Simulation summary

Compound  Space group  Functional  Result
Cu2Sb-type MnAlGe  -  r2SCAN  average phonon frequency of the Mn atoms 213 cm-1; average phonon frequency of the Al atoms 261 cm-1; average phonon frequency of the Ge atoms 175 cm-1
PdSe2  Pa-3  r2SCAN  average phonon frequency of the Pd atoms 111 cm-1; average phonon frequency of the Se atoms 141 cm-1
Ca₃Cu₂Zn₂As₄  P3̄m1, no. 164  r2SCAN  average phonon frequency of the Ca atoms 168 cm-1; average phonon frequency of the Cu atoms 143 cm-1; average phonon frequency of the Zn atoms 132 cm-1; average phonon frequency of the As atoms 158 cm-1
In₂TeSe  P6̄m2, no. 187  r²SCAN+rVV10  average phonon frequency of the In atoms 115 cm-1; average phonon frequency of the Te atoms 107 cm-1; average phonon frequency of the Se atoms 134 cm-1
Ba₃Mn₂HfO₉  P6₃/mmc, no. 194  r²SCAN+U  average phonon frequency of the Ba atoms 109 cm-1; average phonon frequency of the Mn atoms 340 cm-1; average phonon frequency of the Hf atoms 165 cm-1; average phonon frequency of the O atoms 410 cm-1
CaYO(BO₃)  Pnma, no. 62  r2SCAN  average phonon frequency of the Ca atoms 226 cm-1; average phonon frequency of the Y atoms 199 cm-1; average phonon frequency of the B atoms 884 cm-1; average phonon frequency of the O atoms 459 cm-1
MnGe(BO₃)₂  R3̄, no. 148  r²SCAN+U  average phonon frequency of the Mn atoms 181 cm-1; average phonon frequency of the Ge atoms 282 cm-1; average phonon frequency of the B atoms 906 cm-1; average phonon frequency of the O atoms 546 cm-1
NiSi(BO₃)₂  R3̄, no. 148  r²SCAN+U  average phonon frequency of the Ni atoms 216 cm-1; average phonon frequency of the Si atoms 499 cm-1; average phonon frequency of the B atoms 917 cm-1; average phonon frequency of the O atoms 590 cm-1
FeTaTe₃  P2₁/m, no. 11  r²SCAN+rVV10  average phonon frequency of the Fe atoms 191 cm-1; average phonon frequency of the Ta atoms 118 cm-1; average phonon frequency of the Te atoms 118 cm-1
AsS₂  P2₁, no. 4  r²SCAN+rVV10  average phonon frequency of the As atoms 162 cm-1; average phonon frequency of the S atoms 241 cm-1
AgCdInS₃  Cm, no. 8  r²SCAN+rVV10  average phonon frequency of the Ag atoms 68 cm-1; average phonon frequency of the Cd atoms 97 cm-1; average phonon frequency of the In atoms 123 cm-1; average phonon frequency of the S atoms 251 cm-1
MgCdSe2  I-42d  r²SCAN+rVV10  average phonon frequency of the Mg atoms 251 cm-1; average phonon frequency of the Cd atoms 99 cm-1; average phonon frequency of the Se atoms 142 cm-1
CdCl2-type CoCl2  R-3m  r²SCAN+U+rVV10  average phonon frequency of the Co atoms 160 cm-1; average phonon frequency of the Cl atoms 195 cm-1
Y₄TiSi₂O₉F₆  Cmcm, no. 63  r2SCAN  average phonon frequency of the Y atoms 195 cm-1; average phonon frequency of the Ti atoms 323 cm-1; average phonon frequency of the Si atoms 582 cm-1; average phonon frequency of the O atoms 488 cm-1; average phonon frequency of the F atoms 285 cm-1
Mg₃Ta₂O₈  C2/c, no. 15  r2SCAN  average phonon frequency of the Mg atoms 337 cm-1; average phonon frequency of the Ta atoms 177 cm-1; average phonon frequency of the O atoms 466 cm-1
CuCo₂(PO₄)₂  P1̄, no. 2  r²SCAN+U  average phonon frequency of the Cu atoms 209 cm-1; average phonon frequency of the Co atoms 200 cm-1; average phonon frequency of the P atoms 636 cm-1; average phonon frequency of the O atoms 524 cm-1